Computed values

| compound | system | functional | remark | transition-state energy relative to the gas-phase reactant [eV] |
|---|---|---|---|---|
| reaction Rh(C2H4)2(Cp)* → Rh(C2H4)(Cp)* + C2H4* on Rh(111) precovered with 3.8 NH per nm² | in-plane cell area 1.57 nm² | r²SCAN+rVV10//rev-vdW-DF2 | the same calculation in rev-vdW-DF2 missed its lab check on clean surfaces' barriers; any barrier to entering the layer is left out; only an estimate, as no saddle converged; the slab's lower magnetic state isn't used | 0.01 |
| surface reaction CH₃CH₂OH(ads) → CH₃CH₂O(ads) + H(ads) on Ru(0001) precovered with 1.9 ethylcyclopentadienyl groups per nm² | in-plane cell area 1.59 nm² | RPBE//rev-vdW-DF2 | any barrier to entering the layer is left out | 1.03 |